r²SCAN+rVV10 gives K2Au2TiTe4 (space group P42/mcm, no. 132) a total magnetic moment per atom of 0.00 Bohr magnetons per atom.
r2SCAN predicts that the KAu4In6(10-10) surface (space group P-6m2, no. 187) has a γ_surf of 0.54 J/m^2.